monoclinic ruthenium nickel silicide (RuNi4Si10) [C2/m] | PBEsol+DMFT | maximum PM-phase persistent d-shell moment 0.023 μB | max. instantaneous d moment 1.339 μB
tetragonal La2Fe2GeSi [P4mm] | PBEsol+DMFT | maximum PM-phase persistent d-shell moment 0.381 μB | max. instantaneous d moment 1.787 μB
trigonal Co-Cu-Al compound CoCu2Al3 [P3m1], (11-20) surface, d_slab = 4.1 Å | PBEsol+DMFT | maximum PM-phase persistent d-shell moment 0.991 μB | max. instantaneous d moment 1.586 μB | m*/m_band 2.151
CrRh [P4/mmm], (110) surface, 7.4 Å film | PBEsol+DMFT (remark: doubtful: the result may owe much to the strain of another method's geometry) | maximum PM-phase persistent d-shell moment 4.211 μB | max. instantaneous d moment 4.324 μB
LiNbO3-type zinc metagermanate, Fe_Zn center, 1 in every 8 substituted | PBEsol+DMFT | maximum PM-phase persistent d-shell moment 3.853 μB | max. instantaneous d moment 3.873 μB
monoclinic manganese aluminum cobalt carbide (Mn2AlCoC4) [C2] | PBEsol+DMFT | maximum PM-phase persistent d-shell moment 0.449 μB | max. instantaneous d moment 1.923 μB | m*/m_band 1.387
trigonal strontium ruthenium aluminum oxide (SrRuAlO6) [P312], neutral Sr_i center, cell size N_atoms = 27 | PBEsol+DMFT | maximum PM-phase persistent d-shell moment 1.227 μB | max. instantaneous d moment 1.977 μB
BaRuP [P4/nmm] | PBEsol+DMFT | maximum PM-phase persistent d-shell moment 0.060 μB | max. instantaneous d moment 1.425 μB | m*/m_band 1.041